First-principles data

Q: What does r2SCAN meta-GGA give for NaAuSn (space group Pnma)?
A: The density is 8.04 g/cm³, the energy above competing phases is -36 meV/atom, the cohesive energy is 2.97 eV/atom and the states at Fermi level is 0.23 per eV per atom.

Q: What does r2SCAN meta-GGA give for MgZrN₂ (space group P3m1)?
A: The volume is 12.7 Å³/atom.

Task: estimate the r2SCAN meta-GGA result for TmNi₂B₂C (space group I4/mmm).
Answer: density 8.44 g/cm³, energy above competing phases -37 meV/atom and states at Fermi level 0.56 per eV per atom

Q: What does r2SCAN meta-GGA give for Sr2PtH6 (space group Cmce)?
A: The magnetic moment is 0.00 μB/atom.

Task: estimate the r2SCAN+rVV10 result for cristobalite-like GeSe₂ (space group I4̄2d).
Answer: volume 27.0 Å³/atom

Q: What does VASP and PySCF (embedded CASSCF) give for K₂LiAlF₆:Cr3+ (8 GPa)?
A: The ²E level is 2.438 eV, the Stokes shift of ⁴T2 is 0.298 eV and the emission energy is 1.720 eV.

Task: estimate the GGA-PBE result for Rh₂B (space group I4/mcm).
Answer: volume 11.3 Å³/atom

Q: What does r2SCAN meta-GGA give for Ru: the Ru(0001) surface with 4 Cl added, structure 53eeb2?
A: The energy from the start is -2.97 eV.

Task: estimate the r2SCAN+rVV10 result for Ca2MgO2Cl2 (space group I4/mmm).
Answer: calculated band gap 4.55 eV

Task: estimate the r2SCAN+rVV10 result for the (0001) surface of CuAlP₂S₆ (space group P3̄).
Answer: semilocal ionisation energy 6.46 eV and semilocal electron affinity 4.00 eV

Task: estimate the HSE06 hybrid DFT result for Ca₂AlTaO₆ (space group R3̄).
Answer: calculated least direct gap 5.89 eV

Q: What does GGA-PBE give for H3CO–Si–Si(O)–H dimers at +1% strain?
A: The strain and crowding energy is 1.15 eV per dimer and the ionisation energy is 4.55 eV.